Computed values

crystal; case; theory; remark; ΔE_elec(triplet − singlet) [eV]
gaseous Hf(NMe2)⁺; singlet, cation of: (dimethylamido)hafnium; PBE0-D3(BJ)//ωB97X-D3(BJ); -; 0.33
gaseous La(OH); name: hydroxolanthanum; ωB97M-V//ωB97X-D3(BJ); -; 0.36
gaseous Ta(NtBu)(NH2); name: amido(tert-butylimido)tantalum; PBE0-D3(BJ)//ωB97X-D3(BJ); -; 0.29
gaseous MoCp(CO)3⁺; singlet, cation of: tricarbonyl(cyclopentadienyl)molybdenum; B2GP-PLYP-D3(BJ)//ωB97X-D3(BJ); -; 0.30
gaseous NbO(OH)2⁻; singlet, anion of: dihydroxooxoniobium; ωB97M-V//ωB97X-D3(BJ); -; 0.44
gaseous IrHCl3⁻; singlet, anion of: trichlorohydridoiridium; ωB97M-V//ωB97X-D3(BJ); -; 0.21
gaseous NbO(NH2)2⁻; singlet, anion of: diamidooxoniobium; PBE0-D3(BJ)//ωB97X-D3(BJ); -; 0.27
gaseous IrI4⁺; singlet, cation of: iridium tetraiodide; ωB97M-V//ωB97X-D3(BJ); -; 0.50
gaseous Mo(NtBu)(NMe2)2; name: (tert-butylimido)bis(dimethylamido)molybdenum; PBE0-D3(BJ)//ωB97X-D3(BJ); a ground state's spin is unsure; -0.02
gaseous Ru(CO)(PMe3); name: carbonyl(trimethylphosphine)ruthenium; r2SCAN-D4//ωB97X-D3(BJ); a ground state's spin is unsure; 0.24
gaseous ZrCl2(NMe2)⁻; singlet, anion of: dichloro(dimethylamido)zirconium; ωB97M-V//ωB97X-D3(BJ); -; 0.25
gaseous CoMe(CO)3; name: tricarbonyl(methyl)cobalt; PBE0-D3(BJ)//ωB97X-D3(BJ); a ground state's spin is unsure; 0.11
gaseous PFCl⁻; singlet, anion of: chlorofluorophosphorus; ωB97M-V//ωB97X-D3(BJ); -; 0.50
gaseous Cu(NH2)(acac)⁺; singlet, cation of: (acetylacetonato)(amido)copper; PBE0-D3(BJ)//ωB97X-D3(BJ); a ground state's spin is unsure; 0.25
gaseous Mo(cod)(CO); name: carbonyl(1,5-cyclooctadiene)molybdenum; r2SCAN-D4//ωB97X-D3(BJ); -; 0.15
gaseous W(CO)(NO)⁻; singlet, anion of: carbonyl(nitrosyl)tungsten; r2SCAN-D4//ωB97X-D3(BJ); -; 0.35